{"formula": "first transition state in the aqueous cleavage of the B-O bond of B(OH)2-OSi(OH)3 (a cluster model of borosilicate glass) by HF", "case": "6 further explicit waters, etchant at 1 mol/L, associative path; at this point: B-F forms and H transfer", "xc": "B3LYP-D4/C-PCM", "B-O distance (bond to the leaving group) [Å]": 1.413, "magnitude of the imaginary frequency [cm-1]": 249, "B-F distance (forming bond) [Å]": 1.934, "angle between the forming bond and the bond to the leaving group [degrees]": 99}
{"formula": "the transition state of the gas-phase ligand exchange Ir(acac)3 + BH3 → IrH(acac)2 + BH2OC(CH3)(CHC(CH3)(O))", "case": "singlet path, step 2 of 2; acac: acetylacetonate", "xc": "ωB97X-D3(BJ)", "B-O distance (bond that the reaction forms) [Å]": 1.40, "B-O Mayer bond order (bond that the reaction forms)": 1.10}